Simulation summary

1. MoWSi6C8 [Amm2]: MACE-MPA-0 (machine-learned potential) mean atomic volume 11 Å^3/atom